DFT results

As substituting for O in rock-salt CaO (Fm-3m) (1 in 16) was studied in MS1 (remark: doubtful: it includes the strain energy of another functional's geometry), where its energy of substitution equals 8.13 eV.